{"formula": "GdAl2Si2", "sg": "P-3m1", "case": "(10-11) surface, ending in Al over Si", "xc": "r2SCAN", "work function [eV]": 3.48}
{"formula": "LaIr3Ge2", "sg": "#191", "case": "(11-21)-oriented surface, terminated by a half layer of Ir, with LaIr2Ge2 beneath", "xc": "r2SCAN", "work function [eV]": 4.29}
{"formula": "Eu2CdAs2", "sg": "Cmc21", "case": "(010) surface, ending in Eu over As", "xc": "r2SCAN+rVV10", "work function [eV]": 2.60}
{"formula": "rutile ruthenia", "case": "(110)-oriented surface, O-terminated, with Ru2O2 beneath", "experimental value": "RuO2 (P42/mnm): work function 4.95 eV (uniformly oxidised above 600 C)", "xc": "r2SCAN", "work function [eV]": 5.69}
{"formula": "Ba2Pd5In4", "sg": "#69", "case": "(010)-oriented surface, terminated by a half layer of Ba2Pd, with 2 In beneath", "xc": "r2SCAN", "work function [eV]": 2.69}
{"formula": "ScCu2Al", "sg": "Fm-3m", "case": "(110) surface, ending in ScCu2Al over ScCu2Al", "xc": "r2SCAN", "work function [eV]": 3.83}
{"formula": "Mo2Ir3B5", "sg": "#44", "case": "(031)-oriented surface, terminated by a half layer of B, with Mo beneath", "xc": "r2SCAN", "work function [eV]": 4.56}
{"formula": "Ni2Pt", "sg": "C2/m", "case": "(001) surface, ending in Pt over Ni", "xc": "r2SCAN", "work function [eV]": 4.86}
{"formula": "Zn3Al5", "sg": "#123", "case": "(001)-oriented surface, Al-terminated, with Al, Al, Al and Al beneath", "xc": "r2SCAN", "work function [eV]": 4.34}
{"formula": "Y8C3N", "sg": "#166", "case": "(01-15)-oriented surface, terminated by 2 Y, with 2 C beneath", "xc": "r2SCAN+rVV10", "work function [eV]": 2.90}
{"formula": "Zr5GaSn3", "sg": "#193", "case": "(0001)-oriented surface, Zr3Sn3-terminated, with Zr2Ga beneath", "xc": "r2SCAN", "work function [eV]": 4.09}
{"formula": "NiPt2", "sg": "#139", "case": "(101)-oriented surface, Ni-terminated, with Pt beneath", "xc": "r2SCAN", "work function [eV]": 4.64}
{"formula": "Bi2In2Te5", "sg": "#164", "case": "(10-10)-oriented surface, BiTe2-terminated, with In2Te beneath", "xc": "r2SCAN+rVV10", "work function [eV]": 4.51}
{"formula": "NaBa4Sb3O12", "sg": "#229", "case": "(310)-oriented surface, terminated by O (out of 3 O), with O beneath", "xc": "r2SCAN", "work function [eV]": 5.16}
{"formula": "inverse Heusler Fe2CoGa", "case": "(110)-oriented surface, Fe2CoGa-terminated, with Fe2CoGa beneath", "xc": "r2SCAN", "work function [eV]": 4.66}
{"formula": "LaSi2P6", "sg": "#36", "case": "(110)-oriented surface, P-terminated, with 2 P beneath", "xc": "r2SCAN", "work function [eV]": 4.76}